Formula & System & Theory & Remark & Result \\
\hline
clean Si(001)-(2×1) & reaction Si3H8(g) → Si3H7* + H* (dissociative adsorption) at the two atoms of one dimer (bare Si and bare Si), 2.36 nm² cell & rev-vdW-DF2//r²SCAN+rVV10 & not checked against measurements & adsorption energy of the reactant before it reacts (negative values mean binding) -0.78 eV; overall reaction energy, from the separated reactants to the product -2.45 eV \\
4H-SiC(0001) surface with each topmost Si atom capped by one OH & etch step (*C)3Si(OH) + HBr(g) → (*C)2SiBr(OH) + *CH (HBr breaking the Si-C back bond), 0.98 nm² cell & RPBE//r²SCAN+rVV10 & not checked against measurements; on the hexagonally stacked one of this polytype's two terraces & ΔE_ads prior to reaction (< 0 when bound) 0.05 eV; energy of the product state with respect to the non-interacting reactants 4.13 eV \\
(101) surface of α-cristobalite SiO2 with 4.9 Q³ silanols per nm² & reaction O-SiH2I* + H → O-SiH2* + HI (ligand's removal by a hydrogen atom; following O-H* + SiH2I2 → O-SiH2I* + HI; the grafted Si is bonded to one O of the surface), 1.63 nm² cell & rev-vdW-DF2//r²SCAN+rVV10 & not checked against measurements; no other adsorption site was searched & ΔE_ads of the pre-reaction complex (negative when bound) -0.06 eV \\
β-Si3N4(0001) with 6.0 NH2 and 6.0 NH per nm² & etch step (*N)2(*NH)GeF + H2O(g) → (*N)2GeF(OH)···*NH2 (H2O adding across the Ge-N back bond (to *NH); Ge in place of the reacting Si atom), 1.50 nm² cell & HSE06-D3(BJ)//r²SCAN+rVV10 with a ωB97M-V cluster correction & not checked against measurements & ΔE_ads prior to reaction (< 0 when bound) -0.45 eV; energy of the product state with respect to the non-interacting reactants 0.27 eV \\
Si(001)-2x1:Cl & reaction GeH4(g) + Cl* → GeH3* + HCl(g) (exchange with a surface group; the two bonds swap partners) at a surface Ge atom next to Si, 2.36 nm² cell & HSE06-D3(BJ)//r²SCAN+rVV10 & not checked against measurements & adsorption energy of the reactant before it reacts (negative values mean binding) -0.19 eV; reaction energy ΔE, separated reactants → separated products -0.04 eV; reaction energy excluding product desorption (separated reactants to adsorbed products) 0.09 eV \\